When intermetallic Zr7Sn (P4/mmm) is calculated with r2SCAN meta-GGA, the ΔHf is -0.2 eV/atom.